Sr2CuAu3Sn4 (P1, #1) | SevenNet-0 (machine-learned potential) | E_form -0.52 eV per atom
Hf2VTe6 (C2/m, #12) | PET-OMat-S (machine-learned potential) (remark: doubtful: it includes the strain energy of another functional's geometry) | E_form -0.63 eV per atom
Mg7In (P-6m2, #187) | DFT-LDA | E_form -0.04 eV per atom
ordered TaMo0.5W0.5S1.5Se2.5 (Cm, #8) | vdW-DF-C09 (remark: doubtful: it includes the strain energy of another functional's geometry) | E_form -0.89 eV per atom
ScInS3 (P21/m, #11), 2D sheet, 1-layer slab | rVV10 | E_form -1.26 eV per atom
HfTiTaPd (P4mm, #99) | DFT (PBEsol) | E_form -0.33 eV per atom
Pb6Sn2Te3S5 (Cm) | r2SCAN meta-GGA | E_form -0.51 eV per atom
Rb5KAsBi (P3m1) | MACE-MPA-0 (machine-learned potential) | E_form -0.29 eV per atom
Hf2TiCrN4 (I-4m2, #119) | SevenNet-0 (machine-learned potential) | E_form -1.43 eV per atom
AgCu9 (P4/mmm, #123) | PET-OMAD-S (machine-learned potential) | E_form 0.03 eV per atom
Ca3Pd2Au (P4/mmm) | SCAN+rVV10 (remark: doubtful: it includes the strain energy of another functional's geometry) | E_form -0.77 eV per atom
ordered ZrIrSi0.5Ge0.5 (Pmn21, #31) | DFT (PBEsol) | E_form -1.06 eV per atom
Nb5Ru (Cmmm, #65) | PET-OMAD-S (machine-learned potential) | E_form -0.13 eV per atom
AuCu8 (I4/mmm, #139) | r2SCAN+SOC (remark: doubtful: it includes the strain energy of another functional's geometry) | E_form -0.02 eV per atom
LaCdGa2Al4 (P4/mmm, #123) | DFT (PBEsol) | E_form -0.21 eV per atom
Al6AsN5 (P31m, #157) | DFT (PBEsol) | E_form -1.18 eV per atom
Zr4Sb2AsP (P-3m1) | PET-MAD-S 1.6 (machine-learned potential) | E_form -1.21 eV per atom
Mg2InN (R-3m) | r2SCAN+D3(BJ)-ATM | E_form -0.59 eV per atom
Ga8Al4AsPSb10 (Cm, #8) | r2SCAN meta-GGA | E_form -0.25 eV per atom
CaY2O4 (Cmcm) | DFT (PBEsol) | E_form -3.45 eV per atom
Zr2FePtSb2 (I-42d) | MACE-MPA-0 (machine-learned potential) | E_form -0.76 eV per atom
RbO2F2 (C2/m, #12) | DFT (PBEsol) | E_form -1.09 eV per atom
ordered CsAuI1.75Br1.25 (Cmm2, #35) | r2SCAN meta-GGA | E_form -1.06 eV per atom
ordered SrSi0.5Ge0.5H6 (R-3m, #166) | SCAN | E_form -0.19 eV per atom